DFT results

Within HSE06 on r²SCAN+rVV10 geometries, rock-salt Zn₀.₆₇Mg₀.₃₃O with 4.17% of the cations replaced by Na and 2.08% of the O atoms removed for charge neutrality (zero pressure, one Zn₃₀Mg₁₆Na₂O₄₇ SQS) (remark: the same calculation in r2SCAN+rVV10 missed its lab check) is found to have an energy relative to the wurtzite phase of 83.4 meV per formula unit.

gaseous Al(Me-amd)3 (Me-amd: N,N'-dimethylacetamidinato) was studied in PBE0-D3(BJ), where its shortest Al-N distance (centre to ligand) equals 1.988 Å, its longest Al-N distance (centre to ligand) equals 1.991 Å, its intrinsic atomic orbital charge on the central Al equals 1.12 e and its Bader charge on the central Al equals 2.52 e.

A Ga atom (neighbours O at 1.85, 1.86 and 1.86 Å; nearest metal In at 2.89 Å; 1.96 Å from the defect) with the most spin in its sphere at an O vacancy holding one H (charge 0; as H on metal; the missing O was bonded to 1 In, 2 Ga and 1 Zn; nearest metals In at 1.8 Å, Ga at 2.0 Å, Zn at 2.2 Å, Ga at 2.5 Å and Ga at 3.5 Å) in amorphous InGaZnO_x (In/Ga/Zn molar ratio 3/2/1) was studied in HSE06 on r²SCAN geometries (remark: a learned potential made the glass; it may ionize in a larger cell; this form is never the stable one in HSE06), where its net s spin on the atom (in its PAW sphere) equals 0.063 electrons, its net p spin on the atom (in its PAW sphere) equals 0.073 electrons and its net d spin on the atom (in its PAW sphere) equals 0.010 electrons.

The reaction Si-O + H2O → Si-OH + H-O of one molecule with one Si-O bond in amorphous Hf2Si2O5N2 (at one 1.62 Å bond picked for a low transition state and for a low product, with the attacked Si bonded to 3 O and 1 N, and the leaving O to 2 Si at an angle of 132° to the bond) was studied in PBE0-D3(BJ) on r²SCAN+rVV10 geometries (remark: barely checked against measurements; a learned potential made the glass; other bonds change too; probably about 0.2 eV too low, to judge by coupled cluster on molecules; the search is unsure in glasses with a metal; includes a lasting rearrangement of the glass), where its transition-state energy (relative to the free gas and the empty glass) equals 0.23 eV.

a shorted capacitor of tetragonal (P4mm) PbTiO3 (001) between SrO-ended SrRuO3(001) electrodes (17 cation planes thick, ending in TiO2, cubic perovskite SrRuO3 strained to fit the film, abrupt single-domain model, with Al in place of all the outermost cations at its top interface, polarized toward the top interface, reached by spontaneous reversal from the opposite polarity, planes counted from the interface that the polarization points away from) was studied in r²SCAN+rVV10 (remark: not checked against measurements), where its density of states at the Fermi level in cation plane 1 equals 0.013 per eV per cation, its density of states at the Fermi level in cation plane 2 equals 0.0043 per eV per cation, its density of states at the Fermi level in cation plane 3 equals 0.00046 per eV per cation, its density of states at the Fermi level in cation plane 4 equals 0.00033 per eV per cation, its density of states at the Fermi level in cation plane 5 equals 2.9e-05 per eV per cation and its density of states at the Fermi level in cation plane 6 equals 3.4e-05 per eV per cation.

Within r²SCAN+rVV10, BCl₃/Si(100)-(2×1)-H (one H bonded to each dimer atom) (0.85 intact molecules per nm²) (remark: not checked against measurements) is found to have an adsorption energy (negative if bound) of -0.26 eV.

the Cl + Br system (two neutral atoms in free space) (lowest state found, E(AB) − E(A) − E(B)) was studied in scalar-relativistic PBE0 (remark: not checked against measurements), where its interaction energy (1.8 Å apart) equals -0.666 eV and its interaction energy (2 Å apart) equals -2.226 eV.

PdTl₂ (I4/mcm) (r²SCAN geometry) was studied in r²SCAN+SOC + Boltzmann transport with a constant mean free path (remark: not checked against measurements), where its transverse orbital magnetoresistance Δρ/ρ (averaged over three axes, with field times mean free path at 100 T nm) equals 2.6 %, its transverse orbital magnetoresistance Δρ/ρ (averaged over three axes, with field times mean free path at 1000 T nm) equals 84 %, its longitudinal orbital magnetoresistance Δρ/ρ (averaged over three axes, with field times mean free path at 100 T nm) equals 1.2 % and its longitudinal orbital magnetoresistance Δρ/ρ (averaged over three axes, with field times mean free path at 1000 T nm) equals 24 %.

Within r2SCAN, an O atom (bonded to 3 Ga; 2.31 Å from the defect) at interstitial H (charge -1; as a hydroxyl; nearest metals Ga at 2.4 Å, Ga at 2.7 Å, In at 2.7 Å, Ga at 2.9 Å and Ga at 3.6 Å) in amorphous In-Ga oxide (In:Ga = 1:5) (remark: not checked against measurements; a learned potential made the glass; metals trap two of the electrons, and in HSE06 such forms are almost never as stable as charge +1; includes a lasting rearrangement of the glass; without the cell's charged background, about 0.2 eV higher per unit of positive charge; with the core hole its sign may differ) is found to have an initial-state O 1s binding-energy shift (relative to its element's mean in the defect-free film) of 0.22 eV and an initial-state O 1s binding-energy shift (relative to the same atom without the defect) of 0.45 eV.

Within rev-vdW-DF2, CH₃CH(CH₂)CH₃* dissociation to CH₃C(CH₂)CH₃* + H* on the IrAl(110) surface exposing both Al and Ir is found to have a C-H distance in the transition state (breaking bond) of 1.73 Å, a magnitude of the transition state's imaginary frequency (rigid slab) of 552 cm-1, a net Bader charge on the adsorbate in the transition state of -0.02 e and a zero-point correction to the forward barrier of -0.16 eV.

The vacancy–W complex (v(Hf)–W(Hf)) in monoclinic HfO₂ (P2₁/c) (lowest formation energy configuration for each q) was studied in HSE06 (remark: not checked against measurements), where its transition level above valence band (-2/-3) equals 3.94 eV, its pressure coefficient of the transition level's height above the valence band (-2/-3) equals 11 meV/GPa and its pressure coefficient of the transition level's depth below the conduction band (-2/-3) equals -10 meV/GPa.

Within transition-state theory on r²SCAN+rVV10, the reaction In-O + H2O → In-OH + H-O of one molecule with one In-O bond in In₂O₃ with an amorphous structure (one bond selected for low TS and product energies, r = 2.07 Å, CN(attacked In) = 5 O, CN(leaving O) = 3 In, angles to the bond at the leaving atom 90° and 143°) (remark: not checked against measurements; a learned potential made the glass; other bonds change too; includes the molecule's move from another atom, where it may react more easily; rough, as the saddle's unstable mode wasn't resolved; the attacked bond doesn't fully break; a higher saddle may lie on the way; no tunnelling or back reaction) is found to have a log10 of the prefactor in s⁻¹ (including the zero-point term, 25 °C) of 13.0, a log10 of the prefactor in s⁻¹ (including the zero-point term, 400 °C) of 12.9 and a log10 of the prefactor in s⁻¹ (including the zero-point term, 900 °C) of 12.9.

Within ωB97M-V//ωB97X-D3(BJ), gaseous Ir(C4H6) (name: (butadiene)iridium) is found to have a Ir 6s share of the orbital emptied by vertical ionization of 47 %, a C 2p share of the orbital emptied by vertical ionization of 24 %, a Ir 5d share of the orbital emptied by vertical ionization of 22 %, a share of the orbital emptied by vertical ionization that lies outside the free atoms' occupied shells of 6 % and a root-mean-square radius of the orbital emptied by vertical ionization of 1.9 Å.

Within r2SCAN, an H atom (neighbours Ga at 1.56 Å (which has 3 O); nearest O at 2.44 and 2.71 Å) at interstitial H (charge -1; as H on metal; nearest metals Ga at 1.6 Å, Ga at 2.5 Å, Ga at 2.5 Å, In at 2.9 Å and Ga at 3.2 Å) in amorphous InGaO_x (In/Ga = 1/1) (remark: such values missed their lab check, which had only other elements; a learned potential made the glass; usually not the lowest form at this charge) is found to have a quadrupole coupling C_Q of ²H of 0.077 MHz and a field-gradient asymmetry η of 0.03.

The reaction O-TaCl4* + ZnEt2 → O-TaEtCl3* + ZnEtCl (ligand swap with a co-reactant; following O-H* + TaCl5 → O-TaCl4* + HCl; the grafted Ta is bonded to one O and one OH of the surface) on hydroxylated (101) surface of α-cristobalite SiO₂, 4.9 OH nm⁻², all single silanols (1.63 nm² surface cell) was studied in HSE06-D3(BJ)//r²SCAN+rVV10 with a ωB97M-V cluster correction (remark: not checked against measurements), where its adsorption energy before reaction (negative if bound) equals -0.71 eV, its reaction energy (from the separated reactants to the separated products) equals -0.25 eV, its reaction energy (from the separated reactants to the adsorbed products, before desorption) equals -1.08 eV and its desorption energy of the gaseous product equals 0.83 eV.

Within r2SCAN, Co substituting for Pt at the unstable stacking fault for 1/6[11-2] slip on (111) in Pt (Fm-3m) (remark: not checked against measurements; this method probably overstates the magnetism) is found to have a segregation energy (on the site nearest the fault plane, negative if bound) of 0.153 eV, a segregation energy (on the lowest site near the fault, negative if bound) of -0.032 eV and a change in the fault energy per 1% of sites (estimated for a dilute random solution) of 2.0 mJ/m².

Within ωB97M-V/C-PCM//B3LYP-D4, the aqueous oxidation of the Si-H bond of Si(OH)-H on an edge of a ten-atom cage cut from silicon and capped with H, as on a (100) face (a cluster model of silicon) by H2O2 (3 addl. explicit H2O, 1 M etchant, alt. path (not lowest found), stepwise oxidation) (remark: this method missed its lab check; probably too high, as this functional overestimates saddles with a long O-O bond) is found to have a Gibbs energy barrier at 25 °C (largest rise from the reactants or any minimum reached first) of 129.3 kJ/mol.

Within RPBE ΔSCF on r²SCAN+rVV10 geometries, a Se atom (bonded to 3 Ir of the surface) of reacted H2Se (split into Se (on Ir) and 2 × H (on Ir)) on adsorbate-free Ir(111) (areal coverage of 0.98 per square nanometer) (remark: not checked against measurements; other products may be lower) is found to have a core-level Se 3d5/2 binding-energy shift (relative to Se bonded to 2 H in gaseous H2Se, after adding the adsorbate-free surface's work function) of -2.59 eV.

Within rev-vdW-DF2, the elementary step CHCHCHCH(C)O* + * → CHCCHCH(C)O* + H* on Mo(111) (remark: not checked against measurements) is found to have a reaction energy (each species adsorbed separately) of 0.03 eV.

the gas-phase dissociation InMe(OAc)⁻ → In(OAc)⁻ + CH3 was studied in ωB97M-V//ωB97X-D3(BJ) (remark: not checked against measurements), where its dissociation energy at 0 K equals 2.35 eV.

Within r²SCAN with a full core hole, an O atom (neighbours In at 2.08 Å (which has 6 O), In at 2.18 Å (6 O), In at 2.26 Å (6 O), In at 2.63 Å (5 O); 2.6 Å from the defect) at an O vacancy (charge 0; the missing O was bonded to 2 In and 1 Zn; nearest metals In at 1.7 Å, In at 1.9 Å, Zn at 2.1 Å, In at 3.4 Å and In at 3.5 Å) in amorphous In-Ga-Zn oxide (In:Ga:Zn = 10:1:1) (remark: such values missed their lab check; a learned potential made the glass; it may ionize in a larger cell) is found to have a shift of the onset of the O K-edge absorption (relative to the same atom without the defect) of -0.18 eV and a shift of the centroid of the O K-edge absorption (relative to the same atom without the defect) of -0.09 eV.

An In atom (with a share of the trapped electrons; neighbours O at 2.05, 2.27, 2.29 and 2.58 Å; nearest metal Zn at 2.59 Å; 4.78 Å from the defect) at an O vacancy holding one H (charge -1; as H on metal; the missing O was bonded to 2 In and 2 Zn; nearest metals Zn at 1.9 Å, In at 1.9 Å, Zn at 2.3 Å, In at 2.6 Å and Zn at 3.7 Å) in amorphous In-Ga-Zn oxide (In:Ga:Zn = 2:1:3) was studied in HSE06 ΔSCF on r²SCAN geometries (remark: not checked against measurements; a learned potential made the glass; it may ionize in a larger cell; metals trap two of the electrons, and in HSE06 such forms are almost never as stable as charge +1; without the cell's charged background, about 0.2 eV higher per unit of positive charge), where its core-level In 3d binding-energy shift (relative to its element's mean in the defect-free film) equals -0.52 eV.

Within HSE06 on r²SCAN+rVV10 geometries, perovskite SrTiO3 with 1 Sr for Ti and 1 O vacancy in 8 formula units (lowest arrangement found, stress-free, space group P1) (remark: not checked against measurements) is found to have a theoretical band gap of 3.80 eV.

Within RPBE ΔSCF on r²SCAN+rVV10 geometries, a surface Ni atom (bonded to 6 Al and 4 Ni, and to Si of the adsorbate; 0.1 Å below the adsorbate-free surface's top heavy atom) beside reacted SiBr4 (split into Br3Si (on Al and Ni) and Br (on Al and Ni)) on clean NiAl(110) slab (areal coverage of 1.08 per square nanometer) (remark: its lab check passed, but had no case like this; other products may be lower) is found to have a core-level Ni 2p3/2 binding energy (from the Fermi level, calibrated to one measured line) of 853.45 eV and a core-level Ni 2p3/2 binding-energy shift (relative to the substrate's own line) of 0.58 eV.

benzaldehyde adsorbed on amorphous Si3N4 with 4.3 NH2 and 4.3 NH per nm² (coverage 0.86 per nm², reacted: its O on 1 Si, 1 of its C on 1 N, inserted into a surface bond, and in the surface 1 Si-N bond opened and 1 Si-N bond formed) was studied in RPBE-D3//r²SCAN+rVV10 (remark: not checked against measurements; one small patch, and a learned potential made the glass; the surface is metastable, as it has a lower form; other products may be lower), where its reactive adsorption energy from the gas (negative if exothermic) equals -1.08 eV.

the Mg + Zr system (two neutral atoms in free space) (lowest state found, E(AB) − E(A) − E(B)) was studied in scalar-relativistic Hartree-Fock (remark: not checked against measurements), where its interaction energy (0.5 Å apart) equals 993.4 eV, its interaction energy (0.6 Å apart) equals 554.6 eV, its interaction energy (0.7 Å apart) equals 329.4 eV, its interaction energy (0.8 Å apart) equals 211.2 eV, its interaction energy (0.9 Å apart) equals 144.0 eV and its interaction energy (1 Å apart) equals 100.5 eV.

B at the coincidence-site interface formed by Ru(0001) and WC-structure TaN(0001) with Ta termination (solute coverage 1 atom per 1.01 nm², 16:13 coincidence cell, 13.9° rotation, TaN strained 2.2% and 2.2%) was studied in RPBE (remark: the same calculation in r2SCAN missed its lab check; an idealized interface, with no sites tried inside the TaN; the conductor would break within itself first), where its Rice-Wang change in the work of separation per solute atom (negative if embrittling) (solute on the TaN fracture surface) equals 0.44 eV.

the gas-phase dissociation GeMe3Br⁺ → GeMe2Br⁺ + CH3 was studied in ωB97M-V//ωB97X-D3(BJ) (remark: not checked against measurements), where its dissociation energy at 0 K equals 0.76 eV.

Within CCSD(T)//ωB97X-D3(BJ), the gas-phase dissociation RuCl2(CO)2 → RuCl(CO)2 + Cl (remark: not checked against measurements) is found to have a bond dissociation energy at 0 K of 2.83 eV.

Within LAK on r²SCAN geometries, an O vacancy (charge +1; the missing O was bonded to 2 In, 1 Ga and 1 Zn; nearest metals Zn at 1.7 Å, Ga at 1.9 Å, In at 2.3 Å, In at 2.7 Å and Zn at 3.8 Å) in amorphous InGaZnO4 of low density (5.53 g/cm³) (remark: not checked against measurements; a learned potential made the glass; this form is never the stable one in HSE06) is found to have a standard deviation of the whole ESR pattern from In, Ga and H hyperfine splittings of 11.3 mT, a standard deviation of the whole ESR pattern from In, Ga and H hyperfine splittings (without the nucleus that adds most) of 8.6 mT and a participation ratio of the spin (as a share of a cell of about 170 atoms) of 0.047.

An In atom (bonded to 5 O at 2.11 to 2.22 Å) in amorphous InZnO_x (In/Zn = 1/3) (quenched, defect-free, sample ID 1) was studied in r2SCAN (remark: such values missed their lab check, which had only other elements; a learned potential made the glass), where its quadrupole coupling C_Q of ¹¹⁵In equals 232 MHz and its field-gradient asymmetry η equals 0.68.

Within r2SCAN, sphalerite-structure Al₀.₇₅Sc₀.₂₅N:La (2.08 at.% of cations) (zero pressure, one Al₃₅Sc₁₂LaN₄₈ SQS) (remark: not checked against measurements) is found to have an energy relative to the wurtzite phase of 108.6 meV per formula unit.